vdW-DF-cx gives rock-salt NaCl in Fm-3m a transverse optical phonon frequency at the Γ point of 170 cm⁻¹. As measured, it has a zone-centre TO phonon of 164 cm⁻¹ (approximate, single infrared absorption band).